[HSE06 on r2SCAN geometries] amorphous InGaZnO4 with a low mass density of 5.24 g cm⁻³, O atom (bonded to 2 In and 2 Zn at 1.92 to 2.21 Å), defect-free, quenched sample 2 (remark: such values missed their lab check; a learned potential made the glass): C_Q(¹⁷O) = -1.81 MHz
[DFT-HSE06] monoclinic HfO2 in P2_1/c, complex of a nitrogen atom occupying an oxygen lattice site and a carbon atom occupying an oxygen lattice site (N_O–C_O), charge 0, spin 1/2, on the O site with 4 Hf at a mean 2.20 Å and the O site with 3 Hf at a mean 2.08 Å, about C1 symmetry, nucleus: C with 1 N at 1.46 Å and 3 Hf at 2.14 to 2.31 Å, part of the defect and with the most spin (remark: this charge is never the stable one): principal ¹³C hyperfine coupling constant of smallest magnitude = 4.64 MHz, intermediate-magnitude principal value of the ¹³C hyperfine tensor = 8.44 MHz, A(¹³C) principal value (largest in magnitude) = 161 MHz, core-polarization correction to the ¹³C Fermi-contact hyperfine coupling = -58.8 MHz
[DFT-r2SCAN] non-crystalline In–Ga–Zn oxide with [In]:[Ga]:[Zn] = 5:1:3, O atom (bonded to 2 In and 1 Ga at 1.91 to 2.15 Å), defect-free, quenched sample 3 (remark: such values missed their lab check; a learned potential made the glass): C_Q(¹⁷O) = 5.32 MHz, η_Q = 0.29
[PBEsol + defect scattering theory] Cu in Fm-3m, substitutional manganese (Mn_Cu) (remark: the functionals differ widely): Δρ_0/c in the dilute limit = 4.18 μΩ cm per at.%
[LAK on r2SCAN geometries] amorphous ternary oxide containing gallium and zinc in a mole ratio of 2 to 1, O atom (neighbours Ga at 1.82 Å (which has 4 O), Ga at 1.90 Å (3 O), Ga at 1.90 Å (4 O); 2.93 Å from the defect) at an O vacancy holding one H (charge 0; as H on metal; the missing O was bonded to 3 Ga; nearest metals Ga at 1.6 Å, Ga at 1.9 Å, Ga at 2.1 Å, Ga at 3.6 Å and Ga at 3.6 Å) (remark: a learned potential made the glass; this form is never the stable one in HSE06): s-orbital spin population in the atom's PAW sphere = 0.010 electrons, atomic p spin population (PAW sphere) = 0.077 electrons
[r2SCAN+rVV10] dicobalt hexacarbonyl tert-butylacetylene adsorbed on bare Ir(111), coverage 0.63 per nm², reacted: split into Co2C10H9O4 (on Ir), 2 × CO (on Ir) and H (on Ir), 1 C-H and 2 Co-C bonds opened (remark: this method missed its lab check; other products may be lower): reactive chemisorption energy, gas-phase reference (negative = exothermic) = -6.90 eV
[rev-vdW-DF2] dissociation of adsorbed CH2NH into adsorbed CHNH and adsorbed H on the Si-terminated (021) surface of C49-TiSi2 (indexed with a < c < b) (remark: this method missed its lab check; the surface itself rearranges): barrier height from the adsorbed reactant to the transition state = 0.78 eV
[DFT-r2SCAN] BN in F-43m, gallium atom occupying a boron lattice site (Ga_B), neutral: Ga displacement from the ideal lattice site = 0.00 Å
[scalar-relativistic r2SCAN] isolated neutral F–Ti diatomic system, lowest electronic state found, spin-unrestricted: difference between the numbers of majority- and minority-spin electrons at 0.9 Å = 3, difference between the numbers of majority- and minority-spin electrons at 1 Å = 3, difference between the numbers of majority- and minority-spin electrons at 1.1 Å = 1, difference between the numbers of majority- and minority-spin electrons at 1.2 Å = 1, difference between the numbers of majority- and minority-spin electrons at 1.3 Å = 1, difference between the numbers of majority- and minority-spin electrons at 1.4 Å = 3
[harmonic transition-state theory on optB88-vdW//rev-vdW-DF2] *CH3NC → *CH2NC + *H over W(110) (remark: the same calculation in rev-vdW-DF2 missed its lab check on barriers): log10(k_f/s⁻¹) at 200 °C = 3.7, log10(k_f/s⁻¹) at 300 °C = 5.2, log10(k_f/s⁻¹) at 400 °C = 6.3, base-10 logarithm of the per-site reverse rate constant in s⁻¹ at 300 °C and unit coverages = 5.5
[r2SCAN+rVV10] wurtzite GaN containing 8.33 at.% ytterbium relative to total cations, stress-free, one quasi-random Ga44Yb4N48 cell (remark: not checked against measurements): a lattice parameter = 3.224 Å, unit-cell dimension along the c axis = 5.205 Å
[optB88-vdW//rev-vdW-DF2] PO on Al-terminated θ-CuAl2(001) (remark: the same calculation in rev-vdW-DF2 missed its lab check): ΔE_f (vs. H2O(g), PH3(g), H2(g)) = -2.02 eV